Simulation summary

formula & space group & method & energy of formation [eV/atom] \\
\hline
HfTi₅N₆ (hafnium titanium nitride) & No. 12 & r2SCAN & -1.9 \\
KCuPdO₂ (potassium copper palladium oxide) & No. 74 & r2SCAN & -0.9 \\
Sc₅Sb₂P & No. 62 & r2SCAN & -1.1 \\
La₂NiScS₅ (lanthanum nickel scandium sulfide) & No. 36 & r2SCAN & -2.0 \\
La₂IrAu intermetallic & No. 166 & r2SCAN & -0.9 \\
MgAu₃Al intermetallic & No. 47 & r2SCAN & -0.4 \\
K₂Be₃Se₄ (potassium beryllium selenide) & No. 13 & r2SCAN & -1.1 \\
Pd₅Ga₂ intermetallic & No. 62 & r2SCAN & -0.6 \\
NiAlSi & F-43m & r2SCAN & -0.5 \\
Zn₂Ti₃O₈ (zinc titanium oxide) & No. 12 & r2SCAN & -2.8 \\
NaLi₂PuBr₆ (sodium lithium plutonium bromide) & No. 146 & r2SCAN+rVV10 & -1.8 \\
Sc3FeAg & P21/m & r2SCAN & -0.1 \\
La₂NiAl₁₀ intermetallic & No. 139 & r2SCAN & -0.4 \\
PuAsN & No. 63 & r2SCAN & -1.1 \\
A-site-ordered perovskite Fe₄Cu₃GdO₁₂ & - & r2SCAN+U & -1.6 \\
Cs₆HgCl₈ (cesium mercury chloride) & No. 148 & r2SCAN+rVV10 & -2.0 \\
CaLaAgSi₃ (calcium lanthanum silver silicide) & No. 69 & r2SCAN & -0.6 \\
LuCr4Am3O12 & Pm & r2SCAN+U & -3.0 \\
C₁₃H₁₃ClN₂O₂ & No. 4 & r2SCAN+rVV10 & -0.2 \\
Mn₃Co intermetallic & No. 123 & r2SCAN & -0.1 \\
C14H14Br4O5 & P-1 & r2SCAN+rVV10 & -0.3 \\
Pt3CuZn & C2/c & r2SCAN & -0.3 \\
LiAgHfSe₃ (lithium silver hafnium selenide) & No. 11 & r2SCAN & -1.1 \\
Rb2La2PaSe6 & C2/m & r2SCAN+rVV10 & -1.9 \\
ordered Mg₀.₅Zn₂.₅Rh₂ & No. 12 & r2SCAN & -0.4 \\
Cs₄YAc₃O₈ (cesium yttrium actinium oxide) & No. 166 & r2SCAN & -2.7 \\
Ag₅BiCl₁₂ (silver bismuth chloride) & No. 2 & r2SCAN+rVV10 & -0.7 \\
BaPt2Sn & Pnma & r2SCAN & -0.8 \\
La₄Ni₂C₅ (lanthanum nickel carbide) & No. 25 & r2SCAN & -0.3 \\
YRuSi₂ (yttrium ruthenium silicide) & No. 11 & r2SCAN & -0.9 \\
Co₄Ni₄Ir intermetallic & No. 12 & r2SCAN & 0.0 \\
Rh2ZrSb & P63/mmc & r2SCAN & -0.8 \\